| Compound | Theory | Remark | Common logarithm of the desorption rate coefficient k_des in s⁻¹ at 200 °C | Common logarithm of the desorption rate coefficient k_des in s⁻¹ at 300 °C | Common logarithm of the desorption rate coefficient k_des in s⁻¹ at 400 °C |
|---|---|---|---|---|---|
| H2 on Al-terminated Ni2Al3(10-11) | detailed balance with unit sticking on rev-vdW-DF2 | this method missed its lab check on binding energies | 11.5 | 11.4 | 11.3 |
| RhCp(CO)2 adsorbed on Rh(100) | detailed balance with unit sticking on rev-vdW-DF2 | this method missed its lab check on binding energies; an adsorbate's ring lies on the surface, and has nearly left its metal | -25.5 | -17.8 | -12.4 |